First-principles data

With HSE06+D3, we obtain for KCN (Pmmn) an average volume per atom of 22 A^3/atom.